{"compound": "vacuum-separated HfO₂ (001) slab containing 6 cation layers and constructed from the monoclinic structure (space group P21/c)", "system": "each surface carrying 1 added HCl per 26 Å²", "method": "PBEsol on r2SCAN+rVV10 geometries", "remark": "not checked against measurements", "surface energy (mean of both faces, relative to the crystal and free HCl at 0 K) [J/m2]": 0.50, "energy relative to the bulk monoclinic (P21/c) phase and free HCl at 0 K [meV per cation]": 138.0, "energy change from the bare film (per HCl taken up, negative if favorable) [eV]": -1.968}
{"compound": "a free-standing (010) film of 5 cation layers cut from polar orthorhombic (Pca21) ZrO2", "system": "polar axis c, bare", "method": "r2SCAN+rVV10", "remark": "not checked against measurements; it may have no barrier to the lower form; only metastable", "surface energy (mean of both faces) [J/m2]": 2.20, "energy relative to the bulk monoclinic (P21/c) phase [meV per cation]": 771.4, "energy above the lowest structure found for this film [meV per cation]": 30, "magnitude of the difference between its faces' vacuum levels [eV]": 0.06}
{"compound": "freestanding Hf₀.₅Zr₀.₅O₂ membrane with (110) faces and 6 cation layers, derived from the tetragonal P42/nmc polymorph", "system": "indexed on a 3.6 × 3.6 × 5.2 Å cell, Hf and Zr in alternate planes, 2×1 cell, bare, held to its symmetry", "method": "LDA on r2SCAN+rVV10 geometries", "remark": "not checked against measurements; keeps its phase only while its symmetry is held", "surface energy (mean of both faces) [J/m2]": 2.19, "energy relative to the bulk monoclinic (P21/c) phase [meV per cation]": 682.3, "magnitude of the difference between its faces' vacuum levels [eV]": 0.00}